Calculated properties

r2SCAN predicts that CaNpRh5P2 (space group No. 123) has a ⟨q_Bader⟩(Ca) of 1.43 e, a ⟨q_Bader⟩(Np) of 1.44 e, a ⟨q_Bader⟩(Rh) of -0.46 e and a ⟨q_Bader⟩(P) of -0.27 e.
r2SCAN gives LiCdRuF6 (space group P-31c) a ⟨q_Bader⟩(Li) of 0.92 e, a ⟨q_Bader⟩(Cd) of 1.55 e, a ⟨q_Bader⟩(Ru) of 1.81 e and a ⟨q_Bader⟩(F) of -0.71 e.
r2SCAN gives sodium cuprate(III) (NaCuO2) (space group No. 12) a ⟨q_Bader⟩(Na) of 0.88 e, a ⟨q_Bader⟩(Cu) of 1.26 e and a ⟨q_Bader⟩(O) of -1.07 e.
r2SCAN predicts that SrP2 (space group No. 14) has a ⟨q_Bader⟩(Sr) of 1.47 e and a ⟨q_Bader⟩(P) of -0.74 e.
r²SCAN+rVV10 predicts that C6H8O6U (space group No. 2) has a ⟨q_Bader⟩(U) of 3.10 e, a ⟨q_Bader⟩(H) of 0.04 e, a ⟨q_Bader⟩(C) of 0.56 e and a ⟨q_Bader⟩(O) of -1.13 e.
r2SCAN gives Ta4Mn3Ru (space group No. 47) a ⟨q_Bader⟩(Ta) of 0.86 e, a ⟨q_Bader⟩(Mn) of -0.67 e and a ⟨q_Bader⟩(Ru) of -1.45 e.
r2SCAN predicts that Ti6GaP2 (space group No. 189) has a ⟨q_Bader⟩(Ti) of 1.03 e, a ⟨q_Bader⟩(Ga) of -2.05 e and a ⟨q_Bader⟩(P) of -2.07 e.
r2SCAN predicts that La6RuIr2Au (space group No. 146) has a ⟨q_Bader⟩(La) of 1.21 e, a ⟨q_Bader⟩(Ru) of -1.82 e, a ⟨q_Bader⟩(Ir) of -1.97 e and a ⟨q_Bader⟩(Au) of -1.48 e.
r2SCAN gives SrAu2Ge2 (space group No. 139) a ⟨q_Bader⟩(Sr) of 1.44 e, a ⟨q_Bader⟩(Au) of -0.68 e and a ⟨q_Bader⟩(Ge) of -0.04 e.
r2SCAN gives TaFe2Pd8 (space group No. 12) a ⟨q_Bader⟩(Ta) of 1.65 e, a ⟨q_Bader⟩(Fe) of 0.77 e and a ⟨q_Bader⟩(Pd) of -0.40 e.
r2SCAN gives La3Sb5O12 (space group No. 217) a ⟨q_Bader⟩(La) of 2.21 e, a ⟨q_Bader⟩(Sb) of 1.89 e and a ⟨q_Bader⟩(O) of -1.34 e.
r²SCAN+rVV10 predicts that Ca3PuTe4 (space group No. 123) has a ⟨q_Bader⟩(Ca) of 1.47 e, a ⟨q_Bader⟩(Pu) of 1.37 e and a ⟨q_Bader⟩(Te) of -1.44 e.
r2SCAN gives Ba4MgSn3O12 (space group No. 229) a ⟨q_Bader⟩(Ba) of 1.59 e, a ⟨q_Bader⟩(Mg) of 1.77 e, a ⟨q_Bader⟩(Sn) of 2.57 e and a ⟨q_Bader⟩(O) of -1.32 e.
r²SCAN+rVV10 gives CsTlNbBr6 (space group No. 15) a ⟨q_Bader⟩(Cs) of 0.87 e, a ⟨q_Bader⟩(Tl) of 0.68 e, a ⟨q_Bader⟩(Nb) of 1.98 e and a ⟨q_Bader⟩(Br) of -0.59 e.
r2SCAN predicts that Co6Ni5Ir (space group Cmmm) has a ⟨q_Bader⟩(Co) of 0.21 e, a ⟨q_Bader⟩(Ni) of -0.11 e and a ⟨q_Bader⟩(Ir) of -0.72 e.
r2SCAN predicts that NaCuC2 (space group No. 123) has a ⟨q_Bader⟩(Na) of 0.87 e, a ⟨q_Bader⟩(Cu) of 0.43 e and a ⟨q_Bader⟩(C) of -0.65 e.